Within r2SCAN+rVV10, the reaction CCTBA → CO* + C11H10Co2O5* (dissociative adsorption) on clean (111) surface of Cu (surface cell area 0.88 nm²) is found to have a d(Co–C) at the TS (bond cleaved) of 2.26 Å and a lower bound on the TS imaginary frequency of 199 cm^-1.